- Si0.5Ge0.5(100)-(2×1), with one H on each dimer atom, after replacing 3.3 H per nm² by Br, 1.23 nm² cell: rev-vdW-DF2//r2SCAN+rVV10 (remark: one random arrangement of the alloy; r2SCAN+rVV10 missed its lab check on level shifts) shift of the vacuum level from the unmodified surface (against the potential deep in the slab) 0.55 eV
- F-adsorbed monolayer MoS2 at a coverage of 5.7 F nm⁻², 1.40 nm² cell: HSE06//r2SCAN+rVV10 (remark: a rebuilt layer, which a real surface needn't reach) shift of the vacuum level from the unmodified surface (against the potential deep in the slab) 0.60 eV